compound	system	theory	remark	relaxation energy (charge +1, from the geometry of charge +2) [eV]	Huang Rhys factor (charge +1, from the geometry of charge +2)
Si	interstitial Si (Si_i), overall spin moment 0 μB when the defect charge is +2, 1 μB when it is +1	r2SCAN meta-GGA	one charge is never the lowest (negative U); from an extrapolated curve; such values missed their lab check	0.23	13